Calculations on SrFeIrP2 [I-4m2] with DFT-PBEsol yield a formation enthalpy of -0.9 eV/atom. With PET-OMat-S (machine-learned potential), we obtain for Mo3RhPt2 [P4/mmm] a formation enthalpy of -0.3 eV/atom.